Calculated properties

interstitial oxygen in amorphous indium gallium oxide (In:Ga = 3:1), site relaxing to a peroxide at q = 0, d(O–In) = 2.09, 2.23 Å on the first O and 2.20, 2.22 Å on the second, E_F = E_CBM, μ_O = ½E(O2) by HSE (remark: a learned potential made the glass; not checked against measurements, and a related check on crystals missed; a single hole may be bound too weakly; one site in one model) → formation energy (charge -1) 0.90 eV
Ru(0001), with a quarter layer of O in hcp hollows (2×2), C atom (in C4H10Ga; bonded to 2 H, C and Ga; one of 2 alike) of reacted GaEt3 (split into C4H10Ga (on Ru) and C2H5 (on Ru)), coverage 0.99 per nm² by RPBE ΔSCF on r2SCAN+rVV10 geometries (remark: not checked against measurements; other products may be lower) → core-level C 1s binding-energy shift (relative to C bonded to 2 H, C and Ga in gaseous GaEt3, after adding the adsorbate-free surface's work function) -1.09 eV
3C-SiC:Sb (F-43m, [Sb] = 1.8×10²¹ cm⁻³, 3.7% of C sites), neutral dopants arranged periodically, fixed undoped r2SCAN cell, without spin-orbit interaction by r²SCAN (remark: the same calculation in HSE06 missed its lab check) → optical effective mass of the electrons 0.383 m_e, unscreened plasma energy 2.54 eV
aqueous cleavage of the B-O bond of B(OH)2-OSi(OH)3 (a cluster model of borosilicate glass) by H2O2 (keeping its O-O bond), associative attack at 1 molar etchant, with 3 more water molecules included explicitly by ωB97M-V/C-PCM//B3LYP-D4 (remark: this method missed its lab check; in ωB97M-V/SMD it lies below a neighboring minimum, so is no barrier from that side) → Gibbs energy of the first transition state relative to the separated reactants (B-O forms and H transfer, 25 °C) 50.0 kJ/mol
densified amorphous SiO2, one CH4 molecule, at one cell's lowest site, centred 2.68 Å from the nearest atom of the undisturbed glass, closest contact H to O 2.35 Å, at rest by r2SCAN+rVV10 (remark: the glass is a bond-switching model) → harmonic wavenumber of the guest with the glass held still (7th highest mode) 1350 cm-1, harmonic wavenumber of the guest with the glass held still (8th highest mode) 1320 cm-1, harmonic wavenumber of the guest with the glass held still (9th highest mode) 1320 cm-1, harmonic wavenumber of the guest with the glass held still (10th highest mode) 420 cm-1, harmonic wavenumber of the guest with the glass held still (11th highest mode) 340 cm-1, harmonic wavenumber of the guest with the glass held still (12th highest mode) 250 cm-1
an isolated pair of neutral W and Pb atoms, lowest electronic state found, spin-unrestricted by scalar-relativistic MP2 (remark: unlike r2SCAN's) → net number of unpaired spins (1.2 Å apart) 0.00, net number of unpaired spins (2.2 Å apart) 2
β-Si3N4(0001) with NH2 at 6.0 × 10¹⁴ cm⁻² and NH at 6.0 × 10¹⁴ cm⁻², reaction N-H* + SiH3(NMe2) → N-SiH3* + HNMe2 (first ligand exchange), 1.50 nm² surface cell by RPBE//r2SCAN+rVV10 (remark: r2SCAN+rVV10 missed its lab check on barriers) → activation barrier (from the adsorbed state) 1.47 eV, transition-state energy (relative to the separated reactants) 1.63 eV, reverse barrier (from the adsorbed products) 1.31 eV, overall barrier (largest rise from any state to a later one, desorption included) 1.63 eV
isolated Kr⁰–La⁰ atom pair, CM-frame energies, classical scattering off the repulsive wall of the lowest electronic state found by scalar-relativistic r2SCAN (remark: not checked against measurements) → momentum-transfer cross section (at 100 eV) 5.83 Å², momentum-transfer cross section (at 300 eV) 3.50 Å², momentum-transfer cross section (at 1000 eV) 1.85 Å², momentum-transfer cross section (at 3000 eV) 0.981 Å²
oxygen vacancy in an O-rich Mo(110)/a-Al2O3/Mo(110) stack (6.2 additional O per nm²), d = 1.2 Å from the electrode's outermost plane, interface 2, 1 Al + 3 Mo coordination, 8.9×10¹³ cm^-2 by GGA-PBEsol (remark: one site in one model; not checked against measurements) → formation energy at the electrode's Fermi level (against O2 molecules) 3.97 eV, scavenging energy to move this site's O into the electrode (negative if favourable) (between the electrode's inner atoms) 2.78 eV, energy to move this site's O to the nearer interface (negative if favourable) -0.08 eV
gaseous AsHBr2, name: dibromoarsine by ωB97M-V//ωB97X-D3(BJ) → vertical ionization energy 9.96 eV
interstitial O2 in amorphous Ga-Zn-O (Ga:Zn = 1:2), charge -2, as a peroxide ion, with O bonded to Zn at 2.08 Å, Zn at 2.11 Å, Zn at 2.17 Å, and O bonded to Ga at 1.91 Å, Zn at 2.16 Å by r²SCAN (remark: a learned potential made the glass) → O-O bond length 1.488 Å, highest harmonic wavenumber of the defect's atoms, with the host held 870 cm-1, mean Bader charge of that O -0.71 e
wurtzite OZn (space group P63mc), Pt_Zn center, charge +2, spin 1, about C3v symmetry, nucleus: Zn with 4 O at 1.92 to 2.07 Å, 3.04 Å from the atom with the most spin, mean of 3 alike by r2SCAN on HSE06 geometries (remark: the ground state is unsure) → quadrupole coupling eQVzz/h of ⁶⁷Zn 29.6 MHz, net spin on the atom (in its Voronoi cell) -0.001 electrons